Computed values

HSEsol run on NbMo [P4/nmm], (100) surface, 4.5 Å film finished: mean density of states in a window of roughly ±0.2 eV centred on EF = 0.852 states/eV per atom
PBEsol run on silver fluoride (AgF) [P63/mmc], Mg-for-Ag substitution, 1 in 18 finished: mean density of states in a window of roughly ±0.4 eV centred on EF = 0.047 states/eV per atom
PBEsol+DMFT run on Al4RhCoIr [Amm2] finished: largest long-lived d-shell local moment in the paramagnetic state = 0.135 Bohr magnetons, largest instantaneous d-shell magnetic moment = 1.361 Bohr magnetons, quasi-particle mass in units of the bare band mass = 1.168
PBEsol run on WTi2 [P-3m1], Nb-for-Ti substitution, 1 in 36 finished: substitution energy E_sub = -0.1 eV
rVV10 run on MoTaS3Se [Pmc21] finished: E_f = -1.0 eV/atom
rVV10 run on Sn3Br2I4 [P-3m1] finished: bulk modulus B0 = 18 GPa
r2SCAN run on Nb5Si3 [P63/mcm], Cd substituting for Nb (8-fold site), 1 in 20 finished: substitution energy E_sub = 2.8 eV
PBEsol run on ordered AlP0.4As0.4Sb0.2 [R3m], C-for-P substitution (site 1 of 2), 1 in 8 (remark: doubtful: the moment doesn't fit the electron count, so bands are partly filled on this k-mesh) finished: computed E_LUMO − E_HOMO = 0.000 eV